## orthorhombic Y₈C₂BiPb₃ (space group Amm2, #38), +1.6% biaxial strain in the (001) plane, other dimensions held
HSE06 results
density of electronic states g(E) within roughly 0.4 eV on either side of the Fermi level: 0.383 states/eV per atom

## BaV3O8 (space group C2/m)
r2SCAN results
density of electronic states g(E) within roughly 0.4 eV on either side of the Fermi level: 0.148 states/eV per atom
spin polarization near the Fermi level: 97.72 %
maximum spin magnetic moment on a single atom: 0.899 Bohr magnetons

## trigonal HfZr₃P₄ (space group P-3m1, #164), P-3m1 order with 5% unlike pairs
r2SCAN results
density of electronic states g(E) within roughly 0.4 eV on either side of the Fermi level: 0.297 states/eV per atom
E − E(P3m1 ordering): 1.173 meV atom⁻¹

## cubic V₄GaS₈ (space group F-43m, #216), -1.5% biaxial strain in the (001) plane
PBEsol results
density of electronic states g(E) within roughly 0.4 eV on either side of the Fermi level: 0.630 states/eV per atom
energy difference ΔE with respect to the unstrained lattice: 4.006 meV atom⁻¹
direction-averaged in-plane stress σ_ip (positive for tension): -2.561 GPa

## tetragonal Hf₄CO (space group I4₁md, #109)
MS-B86bl results
density of electronic states g(E) within roughly 0.4 eV on either side of the Fermi level: 0.410 states/eV per atom

## orthorhombic Cu₂ZnGaTe₄ (space group Fmm2, #42)
HSE06 results
density of electronic states g(E) within roughly 0.4 eV on either side of the Fermi level: 0.373 states/eV per atom

## monoclinic Mo₃VS₂Se₆ (space group Pm, #6), -2.4% biaxial strain in the (001) plane
rev-vdW-DF2 results
density of electronic states g(E) within roughly 0.4 eV on either side of the Fermi level: 0.321 states/eV per atom
energy difference ΔE with respect to the unstrained lattice: 15.92 meV atom⁻¹
direction-averaged in-plane stress σ_ip (positive for tension): -5.648 GPa

## VTeS (space group P2/m), no spin
r2SCAN+D3(BJ) results
density of electronic states g(E) within roughly 0.4 eV on either side of the Fermi level: 0.625 states/eV per atom
energy relative to the ferromagnetically initialized configuration: 112.2 meV per V atom

## triclinic TiVMn₂S₈ (space group P-1, #2)
r2SCAN+rVV10 results
density of electronic states g(E) within roughly 0.4 eV on either side of the Fermi level: 0.281 states/eV per atom
spin polarization near the Fermi level: 72.93 %
maximum spin magnetic moment on a single atom: 3.131 Bohr magnetons
energy difference ΔE with respect to the P-1 arrangement having 67% dissimilar-atom pairs: 1.313 meV atom⁻¹

## tetragonal CrAu₂ (space group I4/mmm, #139), +2.4% uniaxial strain along [001], other dimensions held
PBEsol results
density of electronic states g(E) within roughly 0.4 eV on either side of the Fermi level: 0.680 states/eV per atom
maximum spin magnetic moment on a single atom: 3.387 Bohr magnetons
local orbital moment on the most magnetic species: -0.043 Bohr magnetons
energy difference ΔE with respect to the unstrained lattice: 6.170 meV atom⁻¹
applied uniaxial stress (σ > 0 for tension): 5.274 GPa

## orthorhombic In₂Au₄BiSb (space group Amm2, #38)
vdW-DF2 results
density of electronic states g(E) within roughly 0.4 eV on either side of the Fermi level: 0.396 states/eV per atom

## tetragonal Ti₄CoAu₈Al₃ (space group P4/mmm, #123), at 8 GPa
PBEsol results
density of electronic states g(E) within roughly 0.4 eV on either side of the Fermi level: 0.827 states/eV per atom
spin polarization near the Fermi level: -18.44 %
maximum spin magnetic moment on a single atom: 1.443 Bohr magnetons

## Ta3Si (space group I-4)
TM results
density of electronic states g(E) within roughly 0.4 eV on either side of the Fermi level: 0.645 states/eV per atom

## Mo3Sb7 (space group Im-3m), -2% uniaxial strain along [001]
PBEsol results
density of electronic states g(E) within roughly 0.4 eV on either side of the Fermi level: 0.818 states/eV per atom
energy difference ΔE with respect to the unstrained lattice: 3.921 meV atom⁻¹
applied uniaxial stress (σ > 0 for tension): -2.818 GPa

## Ti3Ru3IrPt2Sn3 (space group Imm2), +2.25% uniaxial strain along [100], other dimensions held
r2SCAN results
remark: doubtful: the average over energy may be far from the value at the Fermi level itself, and can even change the other way
density of electronic states g(E) within roughly 0.4 eV on either side of the Fermi level: 0.341 states/eV per atom

## orthorhombic CuGa₂Te₄ (space group Ama2, #40)
HSE06 results
density of electronic states g(E) within roughly 0.4 eV on either side of the Fermi level: 0.324 states/eV per atom

## orthorhombic Ti₂Cr₂CN₃ (space group Cmm2, #35)
r2SCAN results
density of electronic states g(E) within roughly 0.4 eV on either side of the Fermi level: 0.299 states/eV per atom
maximum spin magnetic moment on a single atom: 2.577 Bohr magnetons

## SrPdIn3Ga (space group Cm), -1.5% uniaxial strain along [010]
PBEsol results
density of electronic states g(E) within roughly 0.4 eV on either side of the Fermi level: 0.384 states/eV per atom
energy difference ΔE with respect to the unstrained lattice: 1.400 meV atom⁻¹
applied uniaxial stress (σ > 0 for tension): -1.152 GPa

## tetragonal V₂MnIr₉ (space group P4/mmm, #123)
HSE06 results
remark: not the ground state
density of electronic states g(E) within roughly 0.4 eV on either side of the Fermi level: 0.461 states/eV per atom
spin polarization near the Fermi level: 23.20 %
maximum spin magnetic moment on a single atom: 4.071 Bohr magnetons

## Nb2SeS (space group Cm), -1% biaxial strain in the (001) plane
r2SCAN results
density of electronic states g(E) within roughly 0.4 eV on either side of the Fermi level: 0.608 states/eV per atom
energy difference ΔE with respect to the unstrained lattice: 3.784 meV atom⁻¹
direction-averaged in-plane stress σ_ip (positive for tension): -3.388 GPa

## LaCrN2 (space group P3121)
PBEsol results
density of electronic states g(E) within roughly 0.4 eV on either side of the Fermi level: 0.625 states/eV per atom

## InTe2 (space group Pa-3)
MS-B86bl results
density of electronic states g(E) within roughly 0.4 eV on either side of the Fermi level: 0.486 states/eV per atom

## Sc3TiPd12 (space group P-3m1)
r2SCAN results
density of electronic states g(E) within roughly 0.4 eV on either side of the Fermi level: 0.700 states/eV per atom

## trigonal TiNbC (space group P3m1, #156), P3m1 order with 25% unlike pairs
HSE06 results
density of electronic states g(E) within roughly 0.4 eV on either side of the Fermi level: 0.545 states/eV per atom